Simulation summary

We ran transition-state theory with Eckart tunneling on ωB97M-V//ωB97X-D3(BJ) on the gas-phase proton-transfer reaction BF(CH₃)₂ + HF → BF₂CH₃ + CH₄ (remark: this method missed its lab check on rates) and found that its log10 P_rxn (per collision, T = 100 °C, high-pressure limit) is -16.3, its log10 P_rxn (per collision, T = 200 °C, high-pressure limit) is -13.8, its log10 P_rxn (per collision, T = 300 °C, high-pressure limit) is -12.1 and its log10 P_rxn (per collision, T = 400 °C, high-pressure limit) is -10.8.
We ran transition-state theory with Eckart tunneling on ωB97M-V//ωB97X-D3(BJ) on the vapor-phase conversion of GeH₄ and SiCl₄ into GeH₃Cl and SiHCl₃ by exchange of ligands (remark: not checked against measurements) and found that its log10 P_rxn (per collision, T = 100 °C, high-pressure limit) is -31.9, its log10 P_rxn (per collision, T = 200 °C, high-pressure limit) is -25.9, its log10 P_rxn (per collision, T = 300 °C, high-pressure limit) is -22.0 and its log10 P_rxn (per collision, T = 400 °C, high-pressure limit) is -19.2.